r²SCAN+rVV10 run on Bi4Ca10O3 (I4/mmm, no. 139), (001) facet, outermost layer CaBi, subsurface Ca2O finished: work function = 2.10 eV
r²SCAN+rVV10 run on BiY5Te5 (C2/m, no. 12), (010) facet, outermost layer BiY5Te5, subsurface BiY5Te5 finished: work function = 3.35 eV
r2SCAN run on Al3Co4Ge (Pmmm, no. 47), (001) facet, outermost layer Co, subsurface Al finished: work function = 4.69 eV
r2SCAN run on Ga2Fe3Mn3 (Pmmm, no. 47), (112) facet, outermost layer Ga2Fe3Mn3, subsurface Ga2Fe3Mn3 finished: work function = 4.55 eV
r2SCAN run on Mn2TiV3P6O24 (R3, no. 146), (10-11) facet, outermost layer O, subsurface P, O (out of MnO2), O, O, V, O and P finished: work function = 6.21 eV
r2SCAN run on hexagonal Mn5Si3, (10-11) facet, outermost layer 2 Mn, subsurface MnSi finished: work function = 3.94 eV
r2SCAN run on Ni3Ge2 (Pmma, no. 51), (100) facet, outermost layer 2 Ni, subsurface NiGe2 finished: work function = 4.48 eV
r2SCAN run on Au4MgY (C2/m, no. 12), (001) facet, outermost layer a half-occupied layer of Mg, subsurface Au finished: work function = 3.53 eV